The initial uptake of SiH4 with no inhibitor on clean p(2×2)-reconstructed Si(100) surface with asymmetric dimers compared with amorphous Al2O3 bearing 7.2 OH groups per nm² (10 Pa precursor partial pressure) was studied in transition-state theory on optB88-vdW//r²SCAN+rVV10 (no better than guessing on published processes) (remark: r2SCAN+rVV10 missed its lab check on sticking probabilities; first steps on ideal surfaces, not a film's selectivity; one patch of a glass that a learned potential made; the slab has a lower form; this approach missed its lab check on selectivity; uptake on Al2O3 is rough), where its log10 of the uptake rate on bare Si over that on Al2O3 (400 °C) equals 3.0 and its log10 of the uptake rate on bare Si over that on Al2O3 (500 °C) equals 2.5.